[DFT-PBEsol] α-cristobalite SiO2(101) with a single-silanol density of 4.9 nm⁻², band of the bend of CH bonded to two C and Hf (mixed with the C-C stretch of CH bonded to two C and Hf; the highest in wavenumber of 5 such; 2 modes per cell) at the reacting site after the step O-Hf(C5H5)(NMe2)(OH)* + H2O → O-Hf(C5H5)(OH)2* + HNMe2 (earlier: HfCp(NMe2)3 binds at O-H and loses NMe2 as HNMe2, then H2O replaces the grafted group's NMe2 with OH, releasing HNMe2), 1.6 nm² cell (remark: not checked against measurements; the product may have lower forms): infrared intensity (per cell, field normal to the surface) = 0.7 km/mol
[DFT-PBEsol] β-Si3N4(0001) with 6.0 NH2 and 6.0 NH per nm², band of the antisymmetric C-H stretch of CH2 bonded to two C (one mode per cell) at the reacting site after the step N-H* + Ru(EtCp)(dmpd) → N-Ru(EtCp)* + Hdmpd (dmpd = 2,4-dimethylpentadienyl), 1.5 nm² cell (remark: not checked against measurements; the product may have lower forms): infrared intensity (per cell, field normal to the surface) = 3.0 km/mol
[rev-vdW-DF2] pristine Al(111) slab, band of the Al-C stretch of C bonded to Al and O (one mode per cell) at the reacting site after the step Ru(dmbd)(CO)3 → Ru(dmbd)(CO)2* + CO* (dmbd = 2,3-dimethylbutadiene), 1.1 nm² cell (remark: not checked against measurements; the product may have lower forms): infrared intensity (per cell, field normal to the surface) = 0.1 km/mol
[rev-vdW-DF2] otherwise H-saturated Si(110) surface, band of the Si-H stretch of SiH bonded to three Si (one mode per cell) at the reacting site before the step Cl* + H* → HCl(g) (at two top atoms that face each other across a trough (Ge-Cl and Ge-H)), 1.3 nm² cell (remark: not checked against measurements): infrared intensity (per cell, field normal to the surface) = 4.8 km/mol
[rev-vdW-DF2] a-InGaZnO4 surface at a coverage of 6.9 OH/nm², band of the C-C stretch of CH3 bonded to C (mixed with the O-C stretch of CH bonded to two C and O; the lower in wavenumber of 2 such; one mode per cell) at the reacting site before the step O-AlMe(OiPr)* + H2O → O-Al(OH)(OiPr)* + CH4 (earlier: AlMe2(OiPr) monomer binds at O-H and loses Me as CH4), 1.2 nm² cell (remark: not checked against measurements; one small patch, and a learned potential made the glass): infrared intensity (per cell, field normal to the surface) = 37 km/mol
[DFT-PBEsol] bare W(110), band of the bend of CH bonded to two C and Ru (the 6th highest in wavenumber of 6 such; 3 modes per cell) at the reacting site after the step RuCp2 → Ru(C5H5)* + C5H5*, 1.1 nm² cell (remark: not checked against measurements; the product may have lower forms): infrared intensity (per cell, field normal to the surface) = 50 km/mol
[DFT-PBEsol] bare Ru(0001), band of the bend of CH bonded to two C and Ru (mixed with the bend of NH bonded to C and Ru; C-C stretch of CH bonded to two C and Ru; the 4th highest in wavenumber of 7 such; 3 modes per cell) at the reacting site after the step aniline → NHPh* + H* (aniline dissociates at a bond to H), 1.0 nm² cell (remark: not checked against measurements; the product may have lower forms): infrared intensity (per cell, field normal to the surface) = 0.6 km/mol
[r²SCAN+rVV10] bare Ir(111), band of the Ir-O stretch of O bonded to Ir and Mo (one mode per cell) at the reacting site after the step MoOCl4 → MoOCl3* + Cl*, 1.0 nm² cell (remark: not checked against measurements; the product may have lower forms): infrared intensity (per cell, field normal to the surface) = 9.0 km/mol